First-principles data

compound	symmetry	case	theory	remark	result
PbSiAs2	R3m	-	LDA	without LO-TO splitting	highest-frequency Γ mode without LO–TO splitting 448 1/cm
NbTaTiC₃	Pm	+1.5% shear deformation between [001] and [100]	r²SCAN	-	average DOS within approximately ±0.4 eV of the Fermi level 0.308 states/eV per atom; E_strain 1.857 meV per atom; τ 3.611 GPa
ordered YSc₀.₅In₀.₅N₂	I4̄m2	-	PBE	-	reciprocal of the direction-averaged inverse hole effective mass 0.423 m_e
ordered HgS₀.₅Se₀.₅	P3m1	biaxially strained by -3.6% in the (0001) plane	PBEsol	without LO-TO splitting	highest-frequency Γ mode without LO–TO splitting 265 1/cm